At the DD-PBE0 on HSE06 geometries level, a gallium–nitrogen defect pair (GaIn–NO) in bixbyite diindium trioxide (Ia-3) (charge 0, spin 1/2, on the In site with 6 O at a mean 2.19 Å, about C1 symmetry, nucleus: In with 5 O at 2.10 to 2.22 Å and 1 N at 2.49 Å, 2.49 Å from the atom with the most spin) shows a quadrupole coupling eQVzz/h of ¹¹⁵In of -129 MHz and a net spin on the atom (in its Voronoi cell) of 0.013 electrons.